First-principles data

amorphous indium zinc oxide with an atomic In:Zn ratio of 5:1, O atom (bonded to 3 In and 1 Zn; 3.69 Å from the defect) at an O vacancy (charge 0; the missing O was bonded to 3 In; nearest metals In at 1.5 Å, In at 1.9 Å, In at 2.7 Å, In at 2.8 Å and Zn at 2.9 Å) | HSE06 on r²SCAN geometries (remark: such values missed their lab check; a learned potential made the glass; the sign means little, as η is near 1) | nuclear quadrupole coupling constant C_Q of ¹⁷O -2.32 MHz
vacuum-separated ZrO₂ (101) slab containing 6 cation planes and constructed from the tetragonal structure (space group P42/nmc), indexed with a = 3.6 Å, b = 3.6 Å, c = 5.2 Å, no adsorbates, Sc-doped in the second cation layer, 2 Sc on Zr sites and 1 O vacancy per 45 Å² cell | LDA on r²SCAN+rVV10 geometries (remark: the same calculation in r2SCAN+rVV10 missed its lab check; the doped film is only metastable; the doped film is only metastable with the dopants in the middle; includes a rearrangement of a face with the dopants in the middle) | segregation energy relative to the film centre, negative if favourable -0.463 eV per Sc
amorphous indium zinc oxide with an atomic In:Zn ratio of 2:1, O atom (bonded to 3 In and 1 Zn; 2.84 Å from the defect) at interstitial H (charge -1; as H on metal; nearest metals In at 1.9 Å, In at 2.0 Å, Zn at 2.9 Å, In at 3.1 Å and In at 3.1 Å) | r²SCAN (remark: not checked against measurements; a learned potential made the glass; usually not the lowest form at this charge; without the cell's charged background, about 0.2 eV higher per unit of positive charge; with the core hole its sign may differ) | O 1s binding energy shift in the initial-state approximation, relative to the O mean in the pristine film 0.21 eV | defect-induced initial-state shift in the O 1s binding energy of the same atom 0.13 eV
4H-SiC(0001) with each surface Si atom singly terminated by hydrogen, band of the Si-H stretch of SiH bonded to three C (5 modes per cell) at the reacting site before the step Si-H* + Hf(NMe2)4 → Si-Hf(NMe2)3* + HNMe2, cell area 1.0 nm² | rev-vdW-DF2 (remark: not checked against measurements) | integrated IR absorption intensity per cell, polarised along the surface normal 74 km/mol